1. Sn3Si5C4Ge4 (space group Pm): TPSS (remark: doubtful: it includes the strain energy of another functional's geometry) formation energy 0.31 eV per atom
2. Mg2LuCo9 (space group P63/mmc): GGA-PBE formation energy -0.08 eV per atom